crystal  system  functional  remark  reaction enthalpy at 298 K [kJ/mol]
the gas-phase abstraction Cu(P(CH3)3)(acac) + O → Cu(P(CH2)(CH3)2)(acac) + OH  acac: acetylacetonate  PW6B95-D3(BJ)//ωB97X-D3(BJ)  the same calculation in ωB97M-V missed its lab check on transition metals' reaction enthalpies  -22.8